Calculated properties

When Cu₃ScO₆ (Cmmm, No. 65) is calculated with r2SCAN+U, the net magnetic moment μ is 0.00 Bohr magnetons per atom.